Computed values

scalar-relativistic r2SCAN gives an isolated neutral Co–Br atom pair (state: lowest found, ratio: interaction energy / unscreened nuclear repulsion energy) (remark: not checked against measurements; r2SCAN's free Co atom has a configuration that isn't the lowest in CCSD(T)) a ratio of the interatomic potential to the unscreened nuclear Coulomb repulsion at 1.5 Å of 0.000765, a ratio of the interatomic potential to the unscreened nuclear Coulomb repulsion at 1.6 Å of 0.000323, a ratio of the interatomic potential to the unscreened nuclear Coulomb repulsion at 1.8 Å of -0.000217 and a ratio of the interatomic potential to the unscreened nuclear Coulomb repulsion at 2 Å of -0.000471.
scalar-relativistic r2SCAN gives an isolated neutral O–La atom pair (state: lowest found, ratio: interaction energy / unscreened nuclear repulsion energy) (remark: not checked against measurements; the basis may hold a barely bound electron too tightly) a ratio of the interatomic potential to the unscreened nuclear Coulomb repulsion at 0.35 Å of 0.122.